DFT results

Formula	Functional	Remark	Result
gas-phase protolysis Pt(CH3)3Cp + PH3 → Pt(CH3)2(PH2)Cp + CH4	PBE0-D3(BJ)//ωB97X-D3(BJ)	the same calculation in ωB97M-V missed its lab check on activation energies	activation enthalpy at 298 K (from separated reactants, singlet path) 145.5 kJ/mol
the gas-phase insertion Pt(CH3)2(CO)2 + SiCl2 → Pt(SiCl2CH3)(CH3)(CO)2	PW6B95-D3(BJ)//ωB97X-D3(BJ)	the same calculation in ωB97M-V missed its lab check on activation energies	activation enthalpy at 298 K (from separated reactants, singlet path) -17.6 kJ/mol
formation of GaF$_2$ and GeH$_3$F from GaF$_3$ and GeH$_3$ via gas-phase abstraction	PW6B95-D3(BJ)//ωB97X-D3(BJ)	the same calculation in ωB97M-V missed its lab check on activation energies	activation enthalpy at 298 K (from separated reactants, doublet path) -24.1 kJ/mol
gas-phase abstraction Mo((CH3)3CN)2(N(CH3)2)2 + OH → Mo(CH3C(CH2)(CH3)N)((CH3)3CN)(N(CH3)2)2 + H2O	r2SCAN-D4//ωB97X-D3(BJ)	the same calculation in ωB97M-V missed its lab check on activation energies	activation enthalpy at 298 K (from separated reactants, doublet path) -43.6 kJ/mol